DFT results

Calculations on an As(Al) center in α-alumina in R-3c (charge -3, spin 1/2, about C1 symmetry) with r2SCAN on HSE06 geometries (remark: this charge is never the stable one) yield a combined contribution of all aluminum atoms to the net spin magnetisation of 0.08 electrons, a combined contribution of all arsenic atoms to the net spin magnetisation of 0.52 electrons and a combined contribution of all oxygen atoms to the net spin magnetisation of 0.40 electrons.